r2SCAN with a full core hole run on a-GaZnO (Ga:Zn = 1:2), O atom (neighbours Zn at 1.91 Å (which has 4 O), Zn at 1.91 Å (4 O), Zn at 1.95 Å (4 O)), melt-quench model no. 4, without defects, 1 eV smearing, energy calibration from the experimental ZnO peak position (remark: not checked against measurements; a learned potential made the glass) finished: O K-edge absorption cross section at the 1st of 4 peaks = 1.04 Mb, O K-edge XAS intensity at the top of peak 2 of 4 (as a cross section) = 0.97 Mb, O K-edge XANES peak cross-section (peak 3 of 4) = 0.48 Mb, O K-edge XAS intensity at the top of peak 4 of 4 (as a cross section) = 0.43 Mb